When a surface Hf atom (bonded to 6 O, and to Si of the adsorbate; 1.8 Å below the adsorbate-free surface's top heavy atom) beside intact adsorbed SiF2 on hydroxylated monoclinic HfO2(-111), with 2.3 terminal OH and 2.3 bridging OH per nm² (coverage 0.76 per nm²) is calculated with PBEsol ΔSCF on r2SCAN+rVV10 geometries (remark: its lab check passed, but had no case like this; less sure for a transition metal in a compound), the Hf 4f7/2 chemical shift referenced to the substrate's own Hf 4f7/2 line is -0.12 eV.